{"compound": "splitting of (CH3)2NNH2* into N(CH3)2* and NH2* on the (0001) face of ruthenium with preadsorbed fluorine at 11.8 × 10¹⁴ cm⁻²", "system": "cell cross-section 1.02 nm^2", "method": "optB88-vdW//rev-vdW-DF2", "remark": "the same calculation in rev-vdW-DF2 missed its lab check on clean surfaces' barriers; the barrier may be too high, as the path starts above the reactants' lowest state", "activation barrier from the adsorbed reactant [eV]": 1.69, "energy of the transition state less that on the clean surface, both relative to the gas [eV]": 0.88}
{"compound": "anatase TiO2 (I41/amd) with F/(F+O) = 0.781% (4.6×10²⁰ cm⁻³)", "system": "periodically repeated neutral dopants, lattice constants fixed at the undoped r2SCAN values, no SOC", "method": "TASK on r2SCAN geometries", "remark": "the same calculation in HSE06 missed its lab check", "theoretical change in the band gap (undoped host with as many electrons in jellium) [eV]": 0.027, "optical effective mass (undoped host with as many electrons in jellium) [m_e]": 0.812, "unscreened plasma energy (undoped host with as many electrons in jellium) [eV]": 0.881}
{"compound": "fully strained Al0.25Ga0.75N epilayer on GaN(0001)", "system": "N atom (bonded to 4 Ga at 1.86 to 2.01 Å; 3.2 Å from the defect's centre; 3.5 Å into the GaN from the interface at the N face (000-1) of GaN) at an N vacancy (charge +3; 3.6 Å into the GaN from the interface at the N face (000-1) of GaN) in a stack", "method": "PBEsol ΔSCF on HSE06 geometries", "remark": "atoms' shifts narrowly missed their lab check; one small model of the interface; the alloy is an ordered stand-in", "core-level N 1s binding-energy shift (relative to the same atom without the defect) [eV]": 1.12, "initial-state part of the N 1s shift (relative to the same atom without the defect) [eV]": 1.27, "final-state (screening) part of the N 1s shift (relative to the same atom without the defect) [eV]": -0.15}
{"compound": "S adsorbed on clean Al(100), coverage 9.4 nm⁻²", "system": "reaction 1/2 S2(g) → S(surface), 1.27 nm^2 surface supercell", "method": "rev-vdW-DF2//r2SCAN+rVV10", "remark": "r2SCAN+rVV10 missed its lab check; a rebuilt layer, which a real surface needn't reach", "mean reaction energy (from zero up to this coverage) [eV]": -2.53, "mean reaction energy (from 6.3 per nm² up to this coverage) [eV]": -2.34}